Computed values

PET-MAD-S 1.6 (machine-learned potential) predicts that intermetallic Hf₂Ru (P-3m1) has a lowest optical phonon at the zone centre (negative if imaginary) of 92.81 cm⁻¹.
rSCAN predicts that intermetallic W₃Pd (Pm-3n) has a formation energy of 0.24 eV per atom.
r2SCAN predicts that ZrHgSe2 (R3m) has an electron effective mass of 0.41 electron masses.
r2SCAN gives intermetallic AgCu₅ (P4/mmm) (under 10 GPa pressure) a lowest optical phonon at the zone centre (negative if imaginary) of 91.09 cm⁻¹.
HSE12s gives intermetallic MgPd₂Ag (P4/mmm) a volume of 16.0 Å³ per atom.
r2SCAN predicts that Ba2ScTaO6 (I4/m) (on the lattice of Sr2ScTaO6) has a static dielectric constant of 28.3.
r2SCAN+D3(BJ) predicts that Al2Ge4O11 (P-1) has a volume of 13.5 Å³ per atom.
PBEsol gives VTiCN (R-3m) a bulk modulus of 307 GPa.